First-principles data

GGA-PBEsol gives a two-dimensional crystal of Zr3Cl2F4 an ionization potential (IP) of 4.2 eV. r²SCAN predicts that a (110)-oriented TaRu2Al surface (P4/mmm) (4.4-Å-thick slab) has a workfunction of 4.7 eV. LDA gives Al5GaN4P2 (P31m) a formation energy of -1.0 eV atom⁻¹. SevenNet-l3i5 (machine-learned potential) predicts that ordered TaAs0.5P0.5 (Imm2) has a B0 of 185 GPa.